First-principles data

| formula | space group | system | method | remark | average band velocity magnitude at E$_{F}$ [10⁵ m/s] |
|---|---|---|---|---|---|
| NiAg$_{3}$ | I4/mmm, tetragonal | - | LDA | - | 6.075 |
| CoAl$_{3}$ | Pm-3m, cubic | -3% uniaxial strain along [111] | r²SCAN | doubtful | 5.812 |